[DFT-LDA] ordered Ga0.5Al0.5P [P3m1, #156], -1.2% biaxial strain in the (11-20) plane: atomic volume = 20 Å³/atom
[r2SCAN meta-GGA] Ir2 La3 [R-3, #148]: atomic volume = 27 Å³/atom
[DFT (PBE)] Au4ZrS4 [I-42m]: E_form = -0.3 eV/atom
[DFT (PBEsol)] Ge6 Se5 Te1 [Cm, #8], -1.2% uniaxial strain along [001]: largest Te–ligand distance in the first coordination shell = 2.992 angstrom, mean transverse normal strain = 0.389 %
[r²SCAN+D3(BJ)] Cd2ZnCl6 [P-3m1], +3% uniaxial strain along [11-20]: atomic volume = 24 Å³/atom
[DFT (PBEsol)] InAlP2 [P3m1], +3% uniaxial strain along [1-100]: atomic volume = 23 Å³/atom
[DFT (PBEsol)] Fe1 Ni2 O3 [P-3m1, #164] (remark: not the ground state): lattice parameter along the a axis = 2.939 angstrom, unit-cell edge length c = 7.269 angstrom, ρ = 6.757 g/cc, average nearest-neighbor distance = 2.077 angstrom, smallest first-neighbour distance of oxygen = 2.061 angstrom, largest O–ligand distance in the first coordination shell = 2.102 angstrom
[SevenNet-0 (machine-learned potential)] PdNiPb [P4/nmm]: lowest Γ-point phonon frequency excluding acoustic modes (imaginary reported as negative) = 46.45 cm-1
[r2SCAN meta-GGA] Al8 Fe3 K1 O17 [Cm, #8]: net magnetic moment μ = 0.2 μ_B/atom
[PET-OMat-S (machine-learned potential)] Hf3Co3Ge2Si [P-6]: atomic volume = 15 Å³/atom
[vdW-DF2] Au5Cu3Sn8 [P2/m]: E_form = 0.0 eV/atom
[GFN1-xTB (tight binding)] GaN (gallium nitride), freestanding sheet (remark: without LO-TO splitting): maximum zone-center phonon frequency (no LO-TO splitting) = 542 cm-1